{"formula": "trigonal Mn6Sb2S9", "sg": "P-31m, no. 162", "xc": "r2SCAN+rVV10, with HSE06's ε∞", "ε_s": 42.8}
{"formula": "hexagonal AlBO3", "sg": "P6322, no. 182", "xc": "r2SCAN", "ε_s": 8.5}
{"formula": "orthorhombic ZrLu2O5", "sg": "Cmc21, no. 36", "xc": "r2SCAN0", "ε_s": 10.5}
{"formula": "BaAl4Se7", "sg": "Pc", "xc": "HSEsol", "ε_s": 12.7}
{"formula": "monoclinic Al7InN8", "sg": "Cm, no. 8", "xc": "HSE06", "ε_s": 8.5}
{"formula": "HfVF6", "sg": "Fm-3m", "xc": "PBEsol+U", "ε_s": 4.7}
{"formula": "orthorhombic TiGaLiO4", "sg": "Imma, no. 74", "xc": "r2SCANh", "ε_s": 39.2}
{"formula": "ZnAl2GeN4", "sg": "I-42m", "xc": "r2SCAN", "ε_s": 8.8}
{"formula": "trigonal Hf4Ga4Lu4Cs2O21", "sg": "P3, no. 143", "xc": "r2SCANh", "ε_s": 13.8}
{"formula": "orthorhombic CdRaSiS4", "sg": "Ama2, no. 40", "xc": "r2SCAN+rVV10", "ε_s": 8.4}
{"formula": "tetragonal AlCsO2", "sg": "I4/mmm, no. 139", "xc": "r2SCAN0", "ε_s": 6.0}
{"formula": "AlB3O6", "sg": "P63/m", "xc": "r2SCAN", "ε_s": 4.5}